Calculated properties

Calculations on a (110)-oriented RhRuZr4 surface [P4/mmm, #123] (9.3-Å-thick slab) with PBEsol yield a calculated band-gap energy of 0.00 eV.

With HSE06, we obtain for Hf5W [Cmmm, #65] a calculated band-gap energy of 0.00 eV.